Calculated properties

ordered Cd₀.₇₅Zn₀.₂₅Se [P3m1], (11-20) surface, 4.2 Å film | DFT-PBEsol | electron affinity χ 3.69 eV
ordered Sn₀.₇₅Si₀.₂₅C [P-43m], Hᵢ (q = 0) defect, 32-atom cell, from the pure elements | DFT-PBEsol | ΔEf 2.07 eV